Simulation summary

ClF3 adsorbed on bare TiN(111), ending in Ti (coverage 1.08 per nm², reacted: split into Cl (on Ti) and 3 × F (on Ti), 3 Cl-F bonds opened) was studied in rev-vdW-DF2, where its length of the shortest adsorbate-to-surface Cl-Ti bond equals 2.47 angstrom.